Calculated properties

HSE06 ΔSCF on r²SCAN+rVV10 geometries predicts that a C atom (bonded to 2 H, C and Ru) of intact adsorbed RuCpEt(CO)2 on hydroxyl-covered monoclinic HfO2(-111) with OH densities of 2.3 nm⁻² (terminal) and 2.3 nm⁻² (bridging) (coverage 0.76 per nm²) (remark: its lab check passed, but had no case like this) has a C 1s binding energy (referenced to the vacuum level of the adsorbate-free surface, calibrated to one measured line) of 289.18 eV.
PBE0-D3(BJ)//ωB97X-D3(BJ) predicts that the gas-phase dissociative ionization e⁻ + Ti(NHtBu)(OMe)3 → Ti(OMe)3 + NHtBu⁺ (rearranged) + 2 e⁻ (remark: not checked against measurements) has a thermochemical onset at 0 K of 8.11 eV.
r²SCAN predicts that Ti on Ni's site in amorphous Ni55W45 (mean over sites) (remark: a learned potential made the glass) has a QB(Ti) of 1.30 e, a Bader volume of Ti of 9.2 Å³, a magnetic moment per Ti atom of 0 μB and a dNN of Ti of 2.37 angstrom.
r²SCAN gives wz-AlN:Zn,Hf with 8.33% Zn and 8.33% Hf as percentages of all cation sites ((0001) film at 0% biaxial strain, one quasi-random Al40Zn4Hf4N48 cell, lowest unconstrained path found for polarization reversal in 48 formula units) (remark: not checked against measurements) a ferroelectric switching barrier of 80.0 meV per formula unit.
HSE06-D3(BJ) on r²SCAN+rVV10 geometries gives one Ar atom on free-standing pristine monolayer 1H-WSe2 (remark: r2SCAN+rVV10 missed its lab check on the few such cases measured; bonds of the sheet break open; new bonds form within the sheet; assumes that the spin changes freely; partly strain, at r2SCAN+rVV10's lattice constant) an activation energy for permeation from the physisorbed state of 9.96 eV and a maximum energy along the penetration path relative to the in-pore well of 0.013 eV.
r²SCAN+rVV10 predicts that the Ir_Mo defect in 2H-molybdenum diselenide (remark: the spin is unsure; a lower state may be missing) has a number of unpaired spins in charge state 0 of 1, a number of unpaired spins in charge state -1 of 0.0 and a μ_Ir in the PAW sphere at defect charge state q = 0 of 0.16 μB.
r²SCAN+rVV10 gives a freestanding (001)-oriented monoclinic HfO2 (P21/c) thin film with a thickness of 6 cation layers (2×1 cell, bare, doped with 2 Sm for Hf and 1 O vacancy per 53 Å² cell, dopants in the second cation layer) (remark: not checked against measurements; includes a move of the O vacancy to the surface) a ΔE_sol for host + bixbyite Sm2O3 → Sm-doped host + monoclinic HfO2 of 0.472 eV per Sm and a dopant-induced shift in the vacuum-level step ΔE_vac (dopant side minus far side) of -1.12 eV.
r²SCAN gives an O atom (bonded to 1 In and 2 Ga; to 2 In and 2 Ga without the defect; 2.54 Å from the defect) at an O vacancy with one H 2.9 Å away (charge -1; as H on metal; the missing O was bonded to 1 In and 2 Ga; the metals nearest to the vacant site are Ga at 1.4 Å, Ga at 1.6 Å, In at 2.2 Å, Ga at 2.8 Å and Ga at 3.5 Å) in amorphous In-Ga-Zn oxide (In:Ga:Zn = 2:3:1) (remark: not checked against measurements; a learned potential made the glass; metals trap two of the electrons, and in HSE06 such forms are almost never as stable as charge +1; without the cell's charged background, about 0.2 eV higher per unit of positive charge; with the core hole its sign may differ) an O 1s XPS binding energy shift (initial-state approximation) referenced to the mean of all O sites in the defect-free film of -0.16 eV and a defect-induced initial-state shift in the O 1s binding energy of the same atom of -0.58 eV.
RPA@PBEsol on r²SCAN+rVV10 geometries gives an anti-aligned CdCl2-on-HfSe2 bilayer in the AbC BaC registry (sites lettered from the bottom, anions in capitals, strained to a common lattice) (remark: not checked against measurements; sensitive to the layer spacing, which this method didn't relax) an energy measured from that of the AbC AcB stacking sequence of 6.03 meV per unit cell.
r²SCAN on HSE06 geometries predicts that the Sc_Si defect in 4H-silicon carbide (4H polytype, charge 0, spin 1/2, on the quasi-cubic site of Si, about Cs symmetry, nucleus: C with 4 Si at 1.87 to 1.90 Å, 2.82 Å from the atom with the most spin, mean of 2 alike) (remark: in a test radical the isotropic part was over 25% off the all-electron value) has a carbon-13 contact hyperfine coupling of 14.7 MHz and an anisotropic ¹³C HFC A_aniso (A∥ = A_iso + 2A_aniso) of 7.81 MHz.
r²SCAN predicts that a single Ge vacancy in the near-interface region of SiO2 on (001)-oriented Ge (0.8 Å into the Ge from interface 1, at a site bonded to 2 Ge + 2 O, Fermi level at the VBM of Ge, against Ge) (remark: one site in one model; the defect moves or rebonds away from this site; not converged with the cell's size; not checked against measurements) has a formation energy of the -3 charge state of 2.95 eV.
r²SCAN gives the Ca_Si defect in pentatitanium trisilicide (space group #193) (remark: not checked against measurements) a defect formation energy of dissolved Ca, chemical potentials fixed by bulk Ca and bulk Si of 6.26 eV.
rev-vdW-DF2 gives a bilayer of SnSSe (S-Sn-Se from the bottom) on SnSSe (Se-Sn-S from the bottom) in AcB CbA stacking (sites lettered from the bottom, anions in capitals) (remark: not checked against measurements) an interlayer shear mode frequency in the rigid-layer approximation of 14.8 cm-1 and a rigid-layer breathing mode frequency of 28.9 cm-1.
r²SCAN+rVV10 with HSE06 band edges gives the Bi_Mo defect in 3R-molybdenum(IV) sulfide (space group #160) (remark: such peaks were too low in GaN; this method missed its lab check on levels) a luminescence peak if a centre of charge 0 captures an electron radiatively of 1.07 eV.
harmonic transition-state theory on optB88-vdW//rev-vdW-DF2 predicts that the reaction C2H2* → 2 CH* on Al-terminated θ-CuAl2(001) precovered with 5.5 N per nm² (1.46 nm² cell) (remark: the same calculation in rev-vdW-DF2 missed its lab check on clean surfaces' barriers; the barrier may be too high, as the path starts above the reactants' lowest state; the surface itself rearranges; the layer rearranges into a higher form than its reference, and a lower one may exist; any barrier to entering the layer is left out) has a log10 of the probability of reaction per impinging gas molecule at 300 °C, provided the layer does not block it of 0.0.
G0W0@ωB97X-D3(BJ)//ωB97X-D3(BJ) gives gaseous WEtF5 (name: ethylpentafluorotungsten) (remark: not checked against measurements) an ionization energy of occupied level 7, counted from the highest, degenerate levels grouped of 15.6 eV, an ionization energy of occupied level 8, counted from the highest, degenerate levels grouped of 15.9 eV, an ionization energy of occupied level 9, counted from the highest, degenerate levels grouped of 16.2 eV, an ionization energy of occupied level 10, counted from the highest, degenerate levels grouped of 16.9 eV, an ionization energy of occupied level 11, counted from the highest, degenerate levels grouped of 17.4 eV and an ionization energy of occupied level 12, counted from the highest, degenerate levels grouped of 17.7 eV.
r²SCAN gives an O atom (bonded to 3 In and 1 Zn; 3.99 Å from the defect) at interstitial H (charge -1; as H on metal; nearest metals In at 1.9 Å, In at 2.1 Å, Zn at 2.7 Å, Zn at 2.9 Å and In at 3.1 Å) in In-Ga-Zn oxide (amorphous, 5:1:6 metal atomic ratio) (remark: not checked against measurements; a learned potential made the glass; usually not the lowest form at this charge; without the cell's charged background, about 0.2 eV higher per unit of positive charge; with the core hole its sign may differ) an O 1s XPS binding energy shift (initial-state approximation) referenced to the mean of all O sites in the defect-free film of -0.69 eV and a defect-induced initial-state shift in the O 1s binding energy of the same atom of -0.03 eV.
rev-vdW-DF2 gives gaseous Hg(C12H28NP2Se2)2 (C12H28NP2Se2 has SMILES CC(C)P(=[Se])(N=P([Se-])(C(C)C)C(C)C)C(C)C) (from the crystal with space group P-1, 2 formula units per primitive cell) a dipole moment μ of 0.00 D and an average Hg–Se bond length of 2.694 angstrom.
rev-vdW-DF2 gives the reaction W(C6H6)2* + O* → W(C6H6)* + cyclo[CH(O)CHCHCHCHCH]* on W(110) (remark: this method missed its lab check; only an estimate, as no saddle converged) a reaction barrier referenced to the separately adsorbed reactants of 1.47 eV.
r²SCAN gives a Zn atom (bonded to 4 O; 3.45 Å from the defect) at interstitial H (charge -1; as a hydroxyl; nearest metals Zn at 2.3 Å, Zn at 2.4 Å, Zn at 2.5 Å, Zn at 2.5 Å and Zn at 2.5 Å) in amorphous In-Zn oxide (In:Zn = 1:3) (remark: such values missed their lab check; a learned potential made the glass; it may ionize in a larger cell; metals trap two of the electrons, and in HSE06 such forms are almost never as stable as charge +1) a ⁶⁷Zn quadrupolar coupling constant C_Q of 17.5 MHz and an electric-field-gradient (EFG) asymmetry η of 0.36.
HSE06 predicts that Ga_Mg-Ga_Mg in rock-salt magnesia (charge -1, spin 1/2, about C2h symmetry, nucleus: Mg with 6 O at 2.01 to 2.12 Å, 4.24 Å from the atom with the most spin, mean of 4 alike) (remark: this charge is never the stable one; the isotropic part lacks core polarization) has an isotropic HFCC of magnesium-25 of -2.46 MHz and an anisotropic ²⁵Mg hyperfine coupling constant b (A∥ = a + 2b) of -0.22 MHz.
HSE06 on r²SCAN geometries predicts that an In atom (bonded to 5 O; 3.30 Å from the defect) at an O vacancy (charge +2; the missing O was bonded to 3 In; nearest metals In at 1.8 Å, In at 2.4 Å, In at 2.5 Å, In at 3.2 Å and In at 3.3 Å) in In-Ga-Zn oxide (amorphous, 10:1:1 metal atomic ratio) (remark: such values missed their lab check, which had only other elements; a learned potential made the glass) has a C_Q(¹¹⁵In) of -250 MHz.
HSE06 at r²SCAN's lattice predicts that H_i-C_N in wurtzite aluminum nitride (space group #186) (charge +4, C1 symmetry, local vibrational mode: the 3rd highest of 4, a bend or wag of H across its bond to C) (remark: the structure may be metastable in r2SCAN) has a harmonic vibrational wavenumber of 1167 cm-1.
rev-vdW-DF2 gives the band of the C-H stretch of CH bonded to two C and Ru (4 modes per cell) at the reacting site after the step O-H* + Ru(EtCp)2 → O-Ru(EtCp)* + EtCpH on (0001)-oriented α-Al2O3 with a hydroxylated surface (15.3 bridging OH sites/nm²) (1.4 nm² cell) (remark: such values missed their lab check in r2SCAN+rVV10; the product may have lower forms) an intensity-weighted band center in the harmonic approximation of 3100 cm-1.